DFT results

At the r2SCAN+rVV10 level, AcScTeO₆ (space group P312) shows a mean electron effective mass of 0.52 electron masses.